Computed values

- C15 CaIr<sub>2</sub>, Pt replacing Ir, 1/16 substitution: revTPSS (remark: doubtful: it includes the strain energy of another functional's geometry) substitution energy -0.79 eV
- Li<sub>2</sub>AgSn (F-43m, no. 216), Mg replacing Ag, 1/8 substitution: r²SCAN substitution energy -0.06 eV
- LiCa3MgB3N6 (R-3m), C substituting for N, 1 in 12: SevenNet-l3i5 (machine-learned potential) substitution energy 3.45 eV
- In2GaAlSb4 (Pmm2), Mg substituting for In, 1 in 8: PET-MAD-S 1.6 (machine-learned potential) substitution energy -0.07 eV
- Mg<sub>2</sub>ZnO<sub>3</sub> (P-3m1, no. 164), Bi replacing Mg (site 3 of 3), 1/16 substitution: r²SCAN substitution energy 8.94 eV
- In3P2Sb (P3m1), Te substituting for Sb, 1 in 4: GGA-PBE (remark: doubtful) substitution energy -0.25 eV
- SnGeS3Se (C2/m), Br substituting for S (next to 1 Ge and 2 Sn), 1 in 12: LDA substitution energy -0.80 eV
- CuGaSe2 (P3m1), Al substituting for Ga, 1 in 9: PET-OMat-S (machine-learned potential) substitution energy -0.53 eV
- MgZn<sub>2</sub>O<sub>3</sub> (P-3m1, no. 164), Sb replacing Mg, +3% equibiaxial strain in (0001) ∥ cubic {111}, replacing 1 in every 4: GGA-PBE (remark: doubtful: it includes the strain energy of another functional's geometry) substitution energy 6.48 eV
- InGa<sub>2</sub>Al<sub>5</sub>N<sub>8</sub> (P-42m, no. 111), Hg replacing Al (site 2 of 2), 1/10 substitution: PBE+D3 (remark: doubtful: it includes the strain energy of another functional's geometry) substitution energy 6.75 eV
- Ta2Nb3N5 (P-6m2), Hf substituting for Ta, 1 in 8: GGA-PBEsol (remark: doubtful: it includes the strain energy of another functional's geometry) substitution energy -0.32 eV
- GeSi<sub>9</sub> (R3m, no. 160), P replacing Si (site 4 of 9), 1/27 substitution: LDA (remark: doubtful: it includes the strain energy of another functional's geometry) substitution energy 0.20 eV